{"formula": "WMo2S2Se4", "sg": "Cm, monoclinic", "case": "-1.2% (001) biaxial strain", "xc": "r2SCAN+D3(BJ)", "volume [A^3/atom]": 19.4}
{"formula": "LaLuMn2Al6", "sg": "Fm-3m, cubic", "xc": "PBEsol", "volume [A^3/atom]": 18.7}